{"formula": "ordered Sn0.25Ge0.75", "sg": "P3m1, trigonal", "case": "neutral Sn_Ge center (site 2 of 6), 32-atom cell", "xc": "HSE06", "computed E_gap (HOMO-LUMO) [eV]": 0.068}
{"formula": "Ge7 Si5 Sn2", "sg": "Cm, monoclinic", "case": "In_Si center (site 3 of 3), 1 in 10", "xc": "optB86b-vdW", "computed E_gap (HOMO-LUMO) [eV]": 0.000}
{"formula": "Ge2S3Se", "case": "Te substituting for S (site 2 of 3) in a sheet, 1 in 18", "xc": "PBEsol+D3(BJ)", "computed E_gap (HOMO-LUMO) [eV]": 0.091}
{"formula": "magnesium zinc sulfide (Mg2ZnS3)", "sg": "P-3m1, trigonal", "case": "Au_Zn center, 1 in 4", "xc": "PBEsol", "computed E_gap (HOMO-LUMO) [eV]": 0.000}
{"formula": "Bi2O2Se", "sg": "I4/mmm", "case": "P substituting for Se, 1 in 5", "xc": "PBE", "computed E_gap (HOMO-LUMO) [eV]": 0.000}
{"formula": "pyrite FeS2", "sg": "Pa-3", "case": "P substituting for S, 6.25% P", "xc": "PBE+U", "remark": "doubtful: the moment doesn't fit the electron count, so bands are partly filled on this k-mesh", "computed E_gap (HOMO-LUMO) [eV]": 0.000}
{"formula": "ordered Sb2Se1.5Te1.5", "sg": "P1, triclinic", "case": "neutral V_Sb center (site 2 of 4), 30-atom cell", "xc": "PBE+D3(BJ)", "computed E_gap (HOMO-LUMO) [eV]": 0.000, "computed max. energy gap near EF [eV]": 0.360, "measured": "undoped Sb2Se1.5Te1.5 (alloy): optical gap 0.09 eV (optical properties)"}
{"formula": "niobium phosphide (NbP)", "sg": "I41md, tetragonal", "case": "Sn_P center, 1 in 18", "xc": "LDA", "computed E_gap (HOMO-LUMO) [eV]": 0.000}